First-principles data

amorphous HfO2 with 6.7 OH per nm², O atom (bonded to C, and to Hf of the surface; accepting an H bond from O) of intact adsorbed HCHO, coverage 0.84 per nm² by r2SCAN+rVV10 (remark: one small patch, and a learned potential made the glass; at best metastable, as a reacted form is lower; a bond of the surface opens) -> O-C bond distance 1.36 angstrom, O(adsorbate)-Hf(surface) bond distance 2.09 angstrom, length of the hydrogen bond accepted from oxygen, measured between H and the acceptor 1.84 angstrom, Δz above the uppermost heavy atom of the adsorbate-free surface 0.0 angstrom
Mo(110), with half a layer of O in threefold hollows (2×1), O atom (in C12H10Co2O6; bonded to C; one of 5 alike) of reacted dicobalt hexacarbonyl tert-butylacetylene (rearranged), coverage 0.55 per nm² by r2SCAN+rVV10 (remark: other products may be lower) -> O-C bond distance 1.15 angstrom, Δz above the uppermost heavy atom of the adsorbate-free surface 2.2 angstrom